Calculated properties

At the GAM level, cubic MgScPdNi (space group F-43m) shows a density of states within about 0.4 eV of the Fermi energy of 0.680 states/eV per atom.
At the DFT-HSE06 level, Y2Ir3Ga (space group R-3m) shows a density of states within about 0.4 eV of the Fermi energy of 0.463 states/eV per atom.
According to optB88-vdW, Mn-site Co (CoMn) in tetragonal Mn₂Al (space group I4/mmm) (1 of 18 replaced) has a density of states within about 0.4 eV of the Fermi energy of 0.882 states/eV per atom.
At the vdW-DF-cx level, tetragonal FeNiAl₂ (space group P4/mmm) shows a density of states within about 0.4 eV of the Fermi energy of 0.637 states/eV per atom.